First-principles data

Formula & Space group & Functional & Result \\
\hline
Au2O3 & Fdd2 & DD-r²SCANH with spin-orbit coupling & computed bandgap energy 2.34 eV \\
BaCaCdSb2 & Cmc21 & HSE06 hybrid DFT & computed bandgap energy 0.76 eV \\
lithium metaarsenite & #4 & r2SCAN meta-GGA & heat of formation -1.65 eV per atom \\
Ti$_2$BiNCl$_2$ & #10 & PET-MAD, harmonic, on a structure that the potential relaxed and DFT didn't & wavenumber of the lowest-lying q = 0 optical phonon computed with an ML potential (negative for an unstable mode) -6 cm^-1; ω$_{max}$(Γ) (MLIP, no LO-TO splitting) 547 cm^-1; phonon ω$_{min}$ over cell-doubling q (ML potential, < 0 if imaginary) -87 cm^-1; frequency of the most unstable phonon mode with a machine-learned interatomic potential (negative, or 0 if all modes are stable) -87 cm^-1; highest phonon wavenumber calculated with a machine-learning force field 552 cm^-1 \\